[optPBE-vdW] monoclinic BiSb3S4TeSe [No. 8]: excess enthalpy over a mechanical mixture of Cm BiSb3S4Te2 and Cm BiSb3S4Se2 = 1.165 meV per atom